Calculated properties

At the HSE level, IrI4 (C2/m) shows a calculated band gap of 2.16 eV. At the HSE level, CsYS4 (P4/nbm, no. 125) shows a calculated band gap of 2.01 eV. According to HSE, Ca2[B3O3(OH)6](OH)·3H2O (P-1, no. 2) has a calculated band gap of 7.08 eV. At the r²SCAN level, CdRhPuO6 (P-31c, no. 163) shows a calculated band gap of 0.70 eV. At the HSE level, Ca2Ta2O7 (Cmc21) shows a calculated band gap of 4.59 eV. According to HSE, KPbCrCl6 (P312, no. 149) has a calculated band gap of 3.39 eV. At the HSE level, K2F3 (Imma, no. 74) shows a calculated band gap of 2.95 eV. At the HSE level, C11H8Br2 (P-1, no. 2) shows a calculated band gap of 3.16 eV. According to r2SCAN+U, PuBrF (P4/nmm, no. 129) has a calculated band gap of 0.00 eV. According to HSE, Na4Sc3PuS8 (R-3m) has a calculated band gap of 1.87 eV. According to r²SCAN, Rb2KSnF8 (P2/m) has a calculated band gap of 2.22 eV. According to r2SCAN+rVV10, RePCl9 (P-1, no. 2) has a calculated band gap of 1.69 eV.